When diphosphorus triselenide [P2_1/c] is calculated with rev-vdW-DF2 (remark: doubtful: it relaxed to a cell whose proportions differ from the given one's by over 8%), the volume is 24.3 Å³ per atom. When the point defect Zr_Ti in TiV5W2 [I4/mmm] (substitution level 1/4) is calculated with TM, the electronic density of states near the Fermi level (within about 0.4 eV) is 1.394 states/eV per atom. We ran DFT (r2SCAN) on a (100)-oriented AgCu3 surface [P4/nmm] (slab thickness = 8.2 Å) and found that its surface energy σ is 1.48 J m-2. When the point defect Br_S (site 8 of 8) in ordered Hf0.25Zr0.5Ti0.25S2 [P1] (substitution level 1/16) is calculated with DFT (LDA) (remark: doubtful), the calculated width of the largest electronic gap close to E_F is 0.282 eV.